DFT results

Crystal & Case & Theory & Remark & Tilt of the tails from the surface normal [degrees] \\
\hline
bare Ni(111) surface & ordered monolayer of the phosphonic acid C11H25O3P (R-PO(OH)2 → RPO3H* + ½ H2, R = undecyl), molecular coverage 4.81 nm⁻², 1 per periodic cell & rev-vdW-DF2 & this kind of calculation missed its lab check; such tilts were far too large & 21 \\
bare Al(111) surface & ordered monolayer of the phosphonic acid C6H6F9O3P (R-PO(OH)2 → RPO3H* + ½ H2, R = 1H,1H,2H,2H-perfluorohexyl), molecular coverage 2.9 nm⁻², 1 per periodic cell & rev-vdW-DF2 & this kind of calculation missed its lab check; such tilts were far too large & 51 \\
bare Pd(111) surface & ordered monolayer of the carboxylic acid C19H38O2 (R-COOH → RCOO* + ½ H2, R = octadecyl), molecular coverage 3.81 nm⁻², 1 per periodic cell & rev-vdW-DF2 & this kind of calculation missed its lab check; r2SCAN+rVV10's magnetism here may be an artefact; such tilts were far too large & 48 \\
bare Ir(111) surface & ordered monolayer of the phosphonic acid C11H23O3P (R-PO(OH)2 → RPO3H* + ½ H2, R = undec-10-enyl), molecular coverage 5.24 nm⁻², 1 per periodic cell & rev-vdW-DF2 & this kind of calculation missed its lab check; such tilts were far too large & 19 \\
bare Rh(111) & ordered monolayer of the amine C4H11N (R-NH2 → RNH2*, R = butyl), 4.02 molecules per nm², 1 per cell & rev-vdW-DF2 & this kind of calculation missed its lab check; such tilts were far too large & 54 \\
bare W(110) surface & ordered monolayer of the carboxylic acid C13H10O2 (R-COOH → RCOO* + ½ H2, R = biphenyl-4-yl), molecular coverage 3.54 nm⁻², 1 per periodic cell & rev-vdW-DF2 & this kind of calculation missed its lab check; such tilts were far too large; a carboxylate has bent over, and binds through its carbon too & 43 \\
uncoated NiAl(110) substrate & ordered monolayer of the phosphonic acid C6H2F5O3P (R-PO(OH)2 → RPO3H* + ½ H2, R = pentafluorophenyl), molecular coverage 2.89 nm⁻², 1 per periodic cell & rev-vdW-DF2 & this kind of calculation missed its lab check; such tilts were far too large & 45 \\
bare Ru(10$\bar{1}$0) surface & ordered monolayer of the thiol C12H26S (R-SH → RS* + ½ H2, R = dodecyl), molecular coverage 4.36 nm⁻², 1 per periodic cell & rev-vdW-DF2 & this kind of calculation missed its lab check; such tilts were far too large & 40 \\
adsorbate-free rutile-type GeO$_2$(110) & ordered monolayer of the carboxylic acid C5H10O2 (R-COOH → RCOO* + H*, R = butyl, H* on a surface anion), molecular coverage 2.8 nm⁻², 1 per periodic cell & rev-vdW-DF2 & this kind of calculation missed its lab check; sensitive to the slab's thickness; such tilts were far too large & 84 \\
bare Ag(111) surface & ordered monolayer of C6H6O (R-OH → RO* + ½ H2, R = phenyl), molecular coverage 3.47 nm⁻², 1 per periodic cell & rev-vdW-DF2 & this kind of calculation missed its lab check; such tilts were far too large & 51 \\
bare Re(0001) surface & ordered monolayer of the amine C10H6F17N (R-NH2 → RNH2*, R = 1H,1H,2H,2H-perfluorodecyl), molecular coverage 2.54 nm⁻², 1 per periodic cell & rev-vdW-DF2 & this kind of calculation missed its lab check; such tilts were far too large & 52 \\
uncoated RuAl(110) substrate & ordered monolayer of the amine C8H19N (R-NH2 → RNH2*, R = octyl), molecular coverage 3.99 nm⁻², 1 per periodic cell & rev-vdW-DF2 & this kind of calculation missed its lab check; r2SCAN+rVV10's magnetism here may be an artefact; such tilts were far too large & 49 \\